zinc-blende CuBr(110) slab, 15.8 Å thin film by r2SCAN (remark: doubtful: it includes the strain energy of another functional's geometry) -> γ_surf 0.00 J m-2
Pt3NiSi4 in P21/m, (010) surface, 7.1 Å film by r2SCAN -> γ_surf 1.64 J m-2
MnP-type NiSi in Pnma, (100) surface, 5.1 Å film by WC (remark: doubtful: it includes the strain energy of another functional's geometry) -> γ_surf 2.38 J m-2
ordered NiGe0.5Si0.5(010) slab in Pmc2_1, 16.9 Å thin film by PBEsol -> γ_surf 2.25 J m-2
TaSiC2(11-20) slab in R3m, 9.6 Å thin film by PBE (remark: doubtful: it includes the strain energy of another functional's geometry) -> γ_surf 1.88 J m-2
Na2PbO2 in P212121, (010) surface, 6.8 Å film by MACE-MPA-0+D3(BJ) (machine-learned potential) -> γ_surf 1.07 J m-2
InGaMgO4 in R3m, (11-20) surface, 6.7 Å film by r2SCAN -> γ_surf 1.32 J m-2
CoB (cobalt boride) in Pnma, (100) surface, 12.9 Å thin film by SevenNet-0 (machine-learned potential) -> γ_surf 2.47 J m-2